Compound; Space group; System; Functional; Result
TiTaO4; P2/c; -; PBEsol+DMFT; "largest lasting magnetic moment of any d shell in the paramagnetic regime 0.834 μ_B; largest instantaneous d-shell magnetic moment 1.325 μ_B; QP mass enhancement 3.923"
Co₂Al₂Sn; P-3m1; in the Co₂Al₂Ge lattice; WC; calculated E_gap 0.00 eV